Computed values

With vdW-DF-cx, we obtain for the point defect Ag(Pt) in intermetallic Ir3Pt in No. 65 (1 in 8) (remark: doubtful: it includes the strain energy of another functional's geometry) a substitutional energy of 1.12 eV.